Computed values

4H-SiC (P6$_3$mc), gold interstitial (Au$_\text{i}$), net spin moment: 1 μB for charge +2, 0 μB for charge +1, metastable defect configuration for charge +1; DFT-HSE06; (+2/+1) thermodynamic transition level above the valence band edge: 0.48 eV; (+2/+1) thermodynamic transition level below the conduction band edge: 2.66 eV
TiAlN2 (I41/amd), Ag migration by the vacancy mechanism, an ordered alloy, on N's site, paired with a vacancy of N; optB86b-vdW on r2SCAN geometries (remark: the same calculation in r2SCAN missed its lab check); Q at fixed vacancy concentration: 2.44 eV
ScF$_3$(100) (5-fold-coordinated site), top Sc atom (originally bonded to 5 F) carrying 1 HCOO (the surface has 1 F fewer), surface unit cell of 1.62 nm²; r2SCAN+rVV10; atomic charge of Sc from Bader analysis: 2.28 e; net Bader charge of all ligands: -0.69 e; displacement of the Sc atom toward the vacuum: 0.06 Å; bond length from the Sc atom to its nearest bonded surface atom: 2.01 Å; number of bonds still linking the Sc atom to the surface: 5
0.5 ML O(3-fold hollow)/Mo(110)-(2×1), Cl atom (bonded to Hf; one of 2 alike) of intact adsorbed HfCl4, surface concentration Γ = 0.89 nm⁻²; PBEsol ΔSCF on r2SCAN+rVV10 geometries (remark: its lab check passed, but had no case like this; at best metastable, as a reacted form is lower); Cl 2p3/2 XPS peak position on a Fermi-referenced binding-energy scale calibrated with one measured line: 198.60 eV
single Fe adatom on a free-standing pristine 1T-PtSe$_2$ monolayer; HSE06+rVV10 on r2SCAN+rVV10 geometries (remark: not checked against measurements; may not be converged); energy barrier for passing through the monolayer from its lowest-energy site: 0.81 eV
Ge(111) with a single hydrogen atom chemisorbed on each first-layer germanium atom, etch step (*Ge)3GeH + H2O(g) + H2O(g) → (*Ge)2GeH(OH) + *GeH + H2O(g) (H2O breaking the Ge-Ge back bond, with a second H2O as the proton's relay), 1.25 nm² supercell; HSE06-D3(BJ)//r2SCAN+rVV10 with a ωB97M-V cluster correction (remark: r2SCAN+rVV10 missed its lab check on barriers); barrier height ΔE‡ above the adsorbed pre-reaction complex: 2.88 eV; ΔE$_{TS}$ vs. isolated reactants: 2.41 eV; reverse activation barrier with respect to the adsorbed final state: 1.72 eV; overall E$_a$ (max. rise from any state to a later one, incl. desorption): 2.88 eV
a free-standing (001) film of 6 cation layers cut from monoclinic (P21/c) HfO2, with 1 × (O replaced by 2 F) on each face per 26 Å² cell; r2SCAN+rVV10 (remark: not checked against measurements); ECoN in cation layer 1 from the surface (mean of both sides): 6.0; ECoN in cation layer 2 from the surface (mean of both sides): 6.8; ECoN in cation layer 3 from the surface (mean of both sides): 6.8
neutral Ne atom interacting with a neutral Bi atom in vacuum, classical trajectories on the repulsive branch of the lowest potential curve found, at the stated c.m. energy; scalar-relativistic r2SCAN (remark: not checked against measurements); momentum-transport cross section for collisions at 100 eV: 3.81 Å²; momentum-transport cross section for collisions at 300 eV: 2.32 Å²; momentum-transport cross section for collisions at 1000 eV: 1.17 Å²; momentum-transport cross section for collisions at 3000 eV: 0.578 Å²